Computed values

* TaSnSe4 in P2/m: MACE-MPA-0 (machine-learned potential) (remark: doubtful: it includes the strain energy of another functional's geometry) formation energy per atom -0.54 eV per atom
* RuGeS in Pmn21, (100) surface, 5.9 Å film: r2SCAN IP 4.67 eV
* (10-10)-oriented Ti3CN2 surface in P-3m1, 5.2 Å film: PBEsol γ_surf 3.40 J/m2
* (11-20)-oriented CuCrS2 surface in R3m, 6.9 Å film: PBE+U largest local magnetic moment (spin contribution) 3.425 Bohr magnetons